Q: What does rev-vdW-DF2 give for the reaction Al(N(CH3)2)2* → Al(N(CH3)2)* + N(CH3)2* on Al/Cu-terminated η2-CuAl(001) (axes b < c < a) (remark: the barrier may be too low, as DFT didn't follow the whole path)?
A: The breaking Al-N bond distance at the TS is 3.27 Å, the ν‡ (magnitude of the imaginary frequency, fixed slab) is 67 cm-1, the net adsorbate charge at the transition state from Bader analysis is -1.09 e and the ZPVE correction to the forward barrier height is -0.07 eV.